orthorhombic Li3AlTe3 (space group C2221, No. 20), Sb_Te
functional: r²SCAN+rVV10, against HSE06's band edges
defect's donor level, below the conduction-band bottom: 2.32 eV
dopant acceptor level above the valence-band top: 1.30 eV
defect's deepest level, from the nearer band edge: 1.30 eV

MgRh3H4 (space group Pm-3m)
functional: r²SCAN+rVV10
density: 8.69 g/cm³
energy above competing phases: 18 meV/atom
cohesive energy: 3.78 eV/atom
states at Fermi level: 0.41 per eV per atom

(100) orthorhombic BaAuP surface (space group Cmcm, No. 63)
functional: r²SCAN+rVV10
surface energy: 0.58 J/m2

rhombohedral RbLiTl2O4 (space group R3m, No. 160), element: Li, temperature: 600, vacancies: 2
functional: PET-MAD corrected by r²SCAN, by classical dynamics
log10 of Li's tracer diffusion coefficient (or its upper limit) at 600 K with 2% of its sites empty, in dynamics under a potential corrected by DFT: -5.33 cm²/s
log ionic conductivity of Li (or its upper limit) at 600 K with 2% of its sites empty: -0.66 log₁₀ of S/cm
activation energy of Li's diffusion with 2% of its sites empty, in dynamics under a potential corrected by DFT: 0.23 eV